First-principles data

filled skutterudite Os4P12Y by r²SCAN → electronic DOS at the Fermi energy 0.26 per eV per atom
Sr2Ni4GeAs3 (P-4m2) by r²SCAN → electronic DOS at the Fermi energy 0.58 per eV per atom
Co3Pt4Rh (Pmma) by r²SCAN → electronic DOS at the Fermi energy 0.80 per eV per atom
Mn2Co4GaGe (R-3m) by r²SCAN → electronic DOS at the Fermi energy 0.44 per eV per atom
Fe5Ga2Zn (I4/mmm) by r²SCAN → electronic DOS at the Fermi energy 0.43 per eV per atom
BiGePd6 (P4/mmm) by r²SCAN → electronic DOS at the Fermi energy 0.38 per eV per atom
VPd6Al (P4/mmm) by r²SCAN → electronic DOS at the Fermi energy 0.58 per eV per atom
Ag2Pd5Ta (I4/mmm) by r²SCAN → electronic DOS at the Fermi energy 0.34 per eV per atom
AgAu9Pt2 (P4/mmm) by r²SCAN → electronic DOS at the Fermi energy 0.36 per eV per atom
B6Ta2Ti3 (Cmmm) by r²SCAN → electronic DOS at the Fermi energy 0.28 per eV per atom
CuIn2Ir (Amm2) by r²SCAN → electronic DOS at the Fermi energy 0.44 per eV per atom
Ag8Ca3In (R3m) by r²SCAN → electronic DOS at the Fermi energy 0.40 per eV per atom
Mg5AgIn4 (P4/mmm) by r²SCAN → electronic DOS at the Fermi energy 0.38 per eV per atom
HoInZn (P6_3/mmc) by r²SCAN → electronic DOS at the Fermi energy 0.58 per eV per atom
Y2ScCu4Ge2Si2 (Immm) by r²SCAN → electronic DOS at the Fermi energy 0.18 per eV per atom
Fe3Sn2 (Pnma) by r²SCAN → electronic DOS at the Fermi energy 0.45 per eV per atom